DFT results

Crystal  Symmetry  System  Method  Remark  Result
Zr<sub>5</sub>Te<sub>6</sub> (zirconium telluride)  P-3m1, No. 164  point defect P<sub>Te</sub> (site 3 of 3), on 1 of 18 sublattice sites  r²SCAN+SOC  -  mean density of states in a window of roughly ±0.4 eV centred on E<sub>F</sub> 0.555 states/eV per atom
La<sub>2</sub>Pd<sub>4</sub>AgSb<sub>3</sub> (lanthanum palladium silver antimonide)  C222, No. 21  -  DFT (r2SCAN)  -  mean density of states in a window of roughly ±0.4 eV centred on E<sub>F</sub> 0.393 states/eV per atom
A15 Ta<sub>3</sub>Sn  -  point defect Co<sub>Sn</sub>, 6.25% Co-doped  DFT (PBEsol)  -  mean density of states in a window of roughly ±0.4 eV centred on E<sub>F</sub> 0.979 states/eV per atom
In<sub>3</sub>GaSb<sub>4</sub> (indium gallium antimonide)  C2, No. 5  point defect Te<sub>Sb</sub> (site 1 of 2), on 1 of 12 sublattice sites  DFT (r2SCAN)  -  mean density of states in a window of roughly ±0.4 eV centred on E<sub>F</sub> 0.391 states/eV per atom
PdAu<sub>2</sub>In intermetallic  I-4m2, No. 119  -  BLYP  -  mean density of states in a window of roughly ±0.4 eV centred on E<sub>F</sub> 0.340 states/eV per atom
A15 Nb<sub>3</sub>Rh  -  point defect Sn<sub>Rh</sub>, on 1 of 8 sublattice sites  hybrid DFT (HSE06)  -  mean density of states in a window of roughly ±0.4 eV centred on E<sub>F</sub> 0.616 states/eV per atom
Sn<sub>2</sub>Mo<sub>2</sub>S<sub>7</sub>Te  Cm, No. 8  point defect Se<sub>S</sub> (site 4 of 5), on 1 of 28 sublattice sites  hybrid DFT (HSE06)  -  mean density of states in a window of roughly ±0.4 eV centred on E<sub>F</sub> 0.243 states/eV per atom
ZrCo<sub>3</sub>B<sub>2</sub> (zirconium cobalt boride)  P6/mmm, No. 191  point defect Ga<sub>B</sub>, on 1 of 12 sublattice sites  OFR2  -  mean density of states in a window of roughly ±0.4 eV centred on E<sub>F</sub> 0.527 states/eV per atom
Au<sub>5</sub>AgZn<sub>4</sub> intermetallic  P4/mmm, No. 123  -  r²SCAN+rVV10  -  mean density of states in a window of roughly ±0.4 eV centred on E<sub>F</sub> 0.230 states/eV per atom
LaRhAgGa<sub>2</sub> intermetallic  Cmme, No. 67  point defect Li<sub>Ag</sub>, on 1 of 6 sublattice sites  hybrid DFT (HSE06)  -  mean density of states in a window of roughly ±0.4 eV centred on E<sub>F</sub> 0.432 states/eV per atom
Hf<sub>3</sub>PTe<sub>3</sub>  P2<sub>1</sub>/m, No. 11  point defect I<sub>Te</sub> (4-fold site), on 1 of 12 sublattice sites  DFT (PBEsol)  -  mean density of states in a window of roughly ±0.4 eV centred on E<sub>F</sub> 0.392 states/eV per atom
Sc<sub>3</sub>Ir<sub>3</sub>Ge<sub>2</sub>Si  P31m, No. 157  point defect Pd<sub>Ir</sub>, on 1 of 9 sublattice sites  r²SCAN+SOC  -  mean density of states in a window of roughly ±0.4 eV centred on E<sub>F</sub> 0.348 states/eV per atom
Hf<sub>3</sub>Sn<sub>2</sub>Se<sub>5</sub>Te<sub>5</sub>  P1, No. 1  neutral point defect Te<sub>i</sub>, 30-atom simulation cell  rVV10  -  mean density of states in a window of roughly ±0.4 eV centred on E<sub>F</sub> 0.332 states/eV per atom
TaRu intermetallic  P4/mmm, No. 123  -  optPBE-vdW  -  mean density of states in a window of roughly ±0.4 eV centred on E<sub>F</sub> 1.003 states/eV per atom
W<sub>4</sub>PtCuAl<sub>10</sub> intermetallic  I4/mmm, No. 139  point defect Fe<sub>Al</sub> (next to 8 Al and 4 W), 10% Fe-doped  BLYP  -  mean density of states in a window of roughly ±0.4 eV centred on E<sub>F</sub> 0.587 states/eV per atom; spin polarization ratio near the Fermi energy -5.86 %; net μ<sub>spin</sub> per cell 3.497 μ_B; largest single-site spin moment (m<sub>max</sub>) 2.609 μ_B
tantalum(IV) sulfide  R-3m, No. 166  -  DFT-LDA  -  mean density of states in a window of roughly ±0.4 eV centred on E<sub>F</sub> 0.473 states/eV per atom
CeRh2Si2  I4/mmm  Ir substituting for Rh, 1 in 10  v2-sregTM  -  mean density of states in a window of roughly ±0.4 eV centred on E<sub>F</sub> 1.031 states/eV per atom; spin polarization ratio near the Fermi energy 41.03 %; net μ<sub>spin</sub> per cell 3.246 μ_B; largest single-site spin moment (m<sub>max</sub>) 0.601 μ_B
Cu2TiTe3  -  I substituting for Te (next to 3 Cu and 2 Ti) in a sheet, 16.7% I  PBEsol+SOC  -  mean density of states in a window of roughly ±0.4 eV centred on E<sub>F</sub> 0.608 states/eV per atom
Sr<sub>8</sub>RhAu<sub>2</sub> intermetallic  C2/m, No. 12  -  optB88-vdW  -  mean density of states in a window of roughly ±0.4 eV centred on E<sub>F</sub> 0.660 states/eV per atom
MoFeIr<sub>6</sub> intermetallic  P4/mmm, No. 123  neutral point defect V<sub>Fe</sub>, 32-atom simulation cell  DFT (r2SCAN)  not the ground state  mean density of states in a window of roughly ±0.4 eV centred on E<sub>F</sub> 0.746 states/eV per atom; spin polarization ratio near the Fermi energy 13.84 %; net μ<sub>spin</sub> per cell 10.93 μ_B; largest single-site spin moment (m<sub>max</sub>) 3.329 μ_B
La<sub>2</sub>Ag<sub>3</sub>Zn<sub>4</sub>In intermetallic  P-4m2, No. 115  -  vdW-DF  -  mean density of states in a window of roughly ±0.4 eV centred on E<sub>F</sub> 0.708 states/eV per atom
FeRh<sub>4</sub>ZnIn<sub>2</sub> intermetallic  P4/mmm, No. 123  -  hybrid DFT (HSE06)  -  mean density of states in a window of roughly ±0.4 eV centred on E<sub>F</sub> 0.166 states/eV per atom; spin polarization ratio near the Fermi energy -22.81 %; largest single-site spin moment (m<sub>max</sub>) 3.729 μ_B
V<sub>4</sub>AgGaC<sub>2</sub> (vanadium silver gallium carbide)  P-6m2, No. 187  point defect P<sub>C</sub>, on 1 of 8 sublattice sites  BEEF-vdW  -  mean density of states in a window of roughly ±0.4 eV centred on E<sub>F</sub> 0.712 states/eV per atom
V6RhPt  Pm-3  -  TPSS  -  mean density of states in a window of roughly ±0.4 eV centred on E<sub>F</sub> 1.134 states/eV per atom
HfZr<sub>4</sub>Zn<sub>3</sub> intermetallic  P4/mmm, No. 123  point defect Ti<sub>Zr</sub> (next to 4 Hf, 4 Zn and 4 Zr), on 1 of 16 sublattice sites  hybrid DFT (HSE06)  -  mean density of states in a window of roughly ±0.4 eV centred on E<sub>F</sub> 0.581 states/eV per atom
HfNb<sub>2</sub>VN<sub>4</sub> (hafnium niobium vanadium nitride)  P3m1, No. 156  neutral point defect N<sub>i</sub>, 32-atom simulation cell  TM  -  mean density of states in a window of roughly ±0.4 eV centred on E<sub>F</sub> 0.331 states/eV per atom
Mg<sub>2</sub>LaAg intermetallic  F-43m, No. 216  -  DFT (r2SCAN)  -  mean density of states in a window of roughly ±0.4 eV centred on E<sub>F</sub> 0.574 states/eV per atom
Ca<sub>2</sub>MgAu<sub>4</sub>Ga<sub>3</sub> intermetallic  P-4m2, No. 115  neutral point defect V<sub>Au</sub> (site 3 of 3), 30-atom simulation cell  HSE03  -  mean density of states in a window of roughly ±0.4 eV centred on E<sub>F</sub> 0.391 states/eV per atom
Sr<sub>6</sub>Rh<sub>2</sub>Ag intermetallic  P-31m, No. 162  point defect Pd<sub>Rh</sub>, 16.7% Pd-doped  HISS  -  mean density of states in a window of roughly ±0.4 eV centred on E<sub>F</sub> 0.491 states/eV per atom
La<sub>2</sub>Ni<sub>3</sub>Zn<sub>5</sub> intermetallic  P-4m2, No. 115  neutral point defect V<sub>Ni</sub> (5-fold site), 30-atom simulation cell  HISS  -  mean density of states in a window of roughly ±0.4 eV centred on E<sub>F</sub> 0.420 states/eV per atom
SrCoGa5  P4/mmm  Hf substituting for Sr, 1 in 4  DFT (r2SCAN)  -  mean density of states in a window of roughly ±0.4 eV centred on E<sub>F</sub> 0.332 states/eV per atom
trimolybdenum phosphide  C2, No. 5  -  DFT (r2SCAN)  -  mean density of states in a window of roughly ±0.4 eV centred on E<sub>F</sub> 0.665 states/eV per atom